Calculated properties

Calculations on Rh$_2$PtTi$_2$Al$_2$ (P2$_1$/m) (2 + 2 superlattice) with r2SCAN yield a volume of 15.6 Å³ per atom.